| formula | space group | system | functional | remark | result |
|---|---|---|---|---|---|
| MoOCl3* → MoOCl2* + Cl* on Mo(110) precovered with 10.7 NH/nm² | - | surface cell area 1.12 nm² | rev-vdW-DF2 | the layer rearranges into a higher form than its reference, and a lower one may exist | molybdenum-chlorine distance in the activated complex (bond being broken) 3.50 Å; absolute value of the transition-state imaginary frequency, frozen slab 33 cm-1; q_Bader(ads) at the TS -1.78 e; E_ZPE(TS) − E_ZPE(IS) -0.01 eV |
| polar Pca2₁ HfO2 with cation-site fractions of 3.12% Sr and 3.12% Mo | - | stress-free, Hf30SrMoO64 SQS supercell, one configuration | r2SCAN+rVV10 | - | effective coordination number around Sr 6.8; mean bond distance of Sr to its bonded neighbours 2.376 Å; effective coordination number around Hf 6.7; mean bond distance of Hf to its bonded neighbours 2.129 Å; effective coordination number around Mo 6.0; mean bond distance of Mo to its bonded neighbours 1.963 Å |
| Si(001)-(2×1):H surface with SB steps of the rebonded type, bare only at the reaction site | - | reaction Ge2H6(g) → Ge2H5* + H* (dissociative adsorption) at the two atoms of the upper terrace's last dimer (bare Si and bare Si), 4.73 nm² surface cell | transition-state theory on rev-vdW-DF2//r2SCAN+rVV10 | r2SCAN+rVV10 missed its lab check on barriers | log₁₀ of the rate of crossing the barrier from the gas, per free site, in s⁻¹, at p = 1 Torr and T = 400 °C 2.4; log₁₀ of the rate of crossing the barrier from the gas, per free site, in s⁻¹, at p = 1 Torr and T = 600 °C 2.1; log₁₀ of the rate of crossing the barrier from the gas, per free site, in s⁻¹, at p = 1 Torr and T = 800 °C 2.0; log₁₀ of the rate of crossing the barrier from the gas, per free site, in s⁻¹, at p = 1 Torr and T = 1000 °C 2.0; log10 of the rate constant in s⁻¹ from the adsorbed state at 400 °C 10.9; log10 of the rate constant in s⁻¹ from the adsorbed state at 600 °C 11.2 |
| reaction Hf(N(CH3)2)3(Cp)* → Hf(CH3NCH2)(N(CH3)2)2(Cp)* + H* on Hf/N-terminated HfN(100) | - | - | harmonic transition-state theory on RPBE//rev-vdW-DF2 | the reactant is unbound in this method, so this means little | log10(kf/s⁻¹) at 200 °C 1.8; log10(kf/s⁻¹) at 300 °C 3.8; log10(kf/s⁻¹) at 400 °C 5.2 |
| sinoite (disilicon dinitride oxide) | - | Co-on-Si substitution (Co_Si), charge -1, spin 2, about C1 symmetry, nucleus: N with 2 Si at 1.68 Å and 1 Co at 1.88 Å, 1.88 Å from the atom with the most spin, mean of 2 alike | HSE06 | - | isotropic hyperfine parameter A_iso of ¹⁴N 8.19 MHz; dipolar hyperfine coupling T of ¹⁴N (A∥ = A_iso + 2T) -1.23 MHz; ¹⁴N nuclear quadrupole coupling constant -1.33 MHz; asymmetry of the EFG tensor 0.42; site spin magnetisation (Voronoi-cell integration) 0.183 electrons; Ns↑ − Ns↓ in the atom's PAW sphere 0.013 electrons |
| TaC (tantalum carbide) | Fm-3m, No. 225 | Ga diffusion via vacancies, substitutional on the C site, paired with V_C | RPBE on r2SCAN geometries | not checked against measurements | solute–vacancy binding energy (positive = attractive) 0.09 eV |
| gaseous Ru(allyl)2(CO) | - | name: bis(allyl)(carbonyl)ruthenium | G0W0@ωB97X-D3(BJ)//ωB97X-D3(BJ) | not checked against measurements | IE of occupied level 1, numbered from the top with degenerate levels merged 7.8 eV; IE of occupied level 2, numbered from the top with degenerate levels merged 8.2 eV; IE of occupied level 3, numbered from the top with degenerate levels merged 9.2 eV; IE of occupied level 4, numbered from the top with degenerate levels merged 9.4 eV; IE of occupied level 5, numbered from the top with degenerate levels merged 10.2 eV; IE of occupied level 6, numbered from the top with degenerate levels merged 10.7 eV |
| CoSi | P213 | interstitial He, most stable site, He next to 2 Co and 1 Si | r2SCAN | - | Bader charge on He -0.14 e; volume of the He atom's Bader basin 3.3 Å3 |
| single added Mo atom in borophosphosilicate glass of composition B:P:Si = 3:2:14 | - | Fermi level in the centre of the gap | HSE06 on r2SCAN geometries | not checked against measurements; the glass is a bond-switching model; no lower charge was tried | preferred charge state 1 e |
| Si vacancy near the Si4O5N2/Si(001) interface | - | 1.0 Å from interface 1 into the Si, bonds to 1 O and 3 Si | HSE06 | one site in one model; its rebonding leaves an atom further out short of a bond; this method missed its lab check | effective correlation energy U_eff at charge state +1 0.59 eV |
| interstitial H in amorphous In-Sn-Zn oxide (In:Sn:Zn = 3:1:2) | - | - | DD-PBE0 | a learned potential made the glass; the activation energy is too high, to judge by measurements on In-Ga-Zn oxides | σEm,LR over samples, from the deepest site, q = +1 0.09 eV |
| monoclinic zirconia | P21/c, No. 14 | C-Y pair (C_O–Y_Zr), charge +2, at a 3-fold site of O, C1 symmetry, local vibrational mode: the 2nd highest of 2, mainly a stretch of O-C | RPBE at r2SCAN's lattice | its lab check passed, but had no case like this | harm. freq. 916 cm-1 |
| O interstitial at the SiO2/Si0.5Ge0.5(001) interface (Si0.5Ge0.5 strained to Si) | - | 0.8 Å into the Si0.5Ge0.5 from interface 2, bonded to 2 Si at charge 0, bonded to 2 Si at charge -2, Fermi level at the VBM of Si0.5Ge0.5, against O2 molecules | HSE06 | one site in one model; the defect moves or rebonds away from this site; its depth differs with its charge; not checked against measurements | ΔHf (q = -1) -1.01 eV; ΔHf (q = -2) -0.30 eV |
| O interstitial near the interfaces of a ZrO2/SiO2/Si(001) gate stack | - | 0.2 Å into the amorphous SiO2 from interface 3, the second interface of SiO2 with ZrO2, bonded to 1 O + 2 Zr at charge 0, bonded to 2 Zr at charge -2 | HSE06 | one site in one model; the defect moves or rebonds away from this site; its depth differs with its charge | total spin magnetization in charge state -2 0.00 μB; nearest-neighbor distance of the O atom, to Zr, charge state -2 1.912 Å; Q(O) from IAO analysis, charge state -2 -0.69 e |
| HfO2:La (Pca2₁, 6.25% cation-site substitution, 1.56% of O sites vacant for charge balance) | - | (001) film, +1% biaxial strain, one Hf30La2O63 SQS, lowest-barrier unconstrained switching path found, 32 f.u. | HSE06 on r2SCAN+rVV10 geometries | not checked against measurements | ferroelectric switching barrier 35.9 meV per formula unit |
| thermal ALD of Mo5Si3 on Si-terminated Mo5Si3(110) from MoF5, then SiCl4, then H2 | - | doses: 10 Pa for 2 s then 100 Pa for 10 s then 100 Pa for 10 s, with 5 s purges | a mean-field microkinetic model on optB88-vdW//rev-vdW-DF2 (worse than guessing on published processes) | this model missed its lab check; growth from the precursor alone may be false; saturation is unsure, as dense layers rebuild the surface; no growth of Mo5Si3; that may be false, as this functional puts deposition too far uphill; a gap in growth may be false, as a full layer can jam in the model | net GPC (Mo, 300 °C) 0.00 atoms/nm²; net GPC (Si, 300 °C) 0.00 atoms/nm² |